Task: estimate the r²SCAN result for the (110) surface of Pt3Ru4 (space group I4/mmm) (9.5 Å film).
Answer: calculated band gap 0.00 eV